Hf6Pd16Ga7 (Fm-3m), (111) surface
functional: r²SCAN
surface energy: 1.6 J/m2

Ag5Bi4S9(101) slab (I4/mmm)
functional: r2SCAN+rVV10
surface energy: 0.5 J/m2

CuMg23Cd7GaO32(010) slab (Cm)
functional: r²SCAN
surface energy: 1.4 J/m2

Pb4LaTe5(110) slab (I4/mmm)
functional: r²SCAN
surface energy: 0.2 J/m2

NaLiCa2Lu2Si2O8F4 (Fdd2), (001) surface
functional: r²SCAN
remark: perhaps lowered by a distortion
surface energy: 1.3 J/m2

ordered Sr0.25Ca0.75Lu2O4(110) slab (P-4m2)
functional: r²SCAN
surface energy: 1.2 J/m2

Cu17AlP9(301) slab (I-4m2)
functional: r²SCAN
surface energy: 0.7 J/m2

Ti2CoBeAl2(111) slab (Cmcm)
functional: r²SCAN
surface energy: 2.1 J/m2